Computed values

Co5Pd3 in P3m1 | HISS | computed band-gap energy: 0.00 eV
SnNi2 in P63/mmc, No. 194 | MACE-MPA-0 (machine-learned potential) | polycrystalline shear modulus in the Voigt-Reuss-Hill approximation: 33.62 GPa | aggregate Young's modulus Y (VRH): 93.88 GPa | elastic constant C11: 224.1 GPa | elastic constant C12: 180.3 GPa | elastic constant C13: 68.84 GPa | elastic constant C33: 276.2 GPa
Au2Pd6Zr in C2/m, No. 12, neutral Pd vacancy (next to 4 Au, 5 Pd and 3 Zr), 36-atom cell | HSE06 | density of states within about 0.4 eV of the Fermi energy: 0.326 states/eV per atom
Li5NBr2 in Immm, No. 71, Te-on-Br substitution, 1 in 8 | PBEsol | net spin magnetic moment per cell: 1 μ_B | maximum spin magnetic moment on a single atom: 0.206 μ_B
ReTl2Cl2Br4(001) in C2/m, No. 12, 5.9 Å film | PBEsol (remark: not the ground state) | maximum spin magnetic moment on a single atom: 1.864 μ_B
WV2ZrC2 in Pmma, No. 51 | r²SCAN | computed band-gap energy: 0.00 eV
GeS2 in I-42d, No. 122 | HSE06 | computed widest gap in the density of states around EF: 3.801 eV | computed ε(lowest unoccupied) − ε(highest occupied): 3.801 eV [measured: GeS2 (amorphous): optical gap = 3.15 eV]
Ag2W2O7 in P-1 | r²SCAN | computed widest gap in the density of states around EF: 1.811 eV | computed ε(lowest unoccupied) − ε(highest occupied): 1.811 eV
Ti2SbS in R3m, neutral O interstitial, 52-atom cell, from the pure elements | HSE06 (remark: doubtful: it includes the strain energy of another functional's geometry) | energy of formation: -1.56 eV
hP16-WB3, neutral W vacancy (site 1 of 2), 48-atom cell, B-rich | r²SCAN | energy of formation: 4.60 eV
ZnAgY4(110) in P4/mmm, No. 123, 12.5 Å film | optB86b-vdW | E_vac − EF: 3.26 eV
Ge8S3Se4Te in Pm | HSE06 | computed widest gap in the density of states around EF: 1.356 eV | computed ε(lowest unoccupied) − ε(highest occupied): 1.356 eV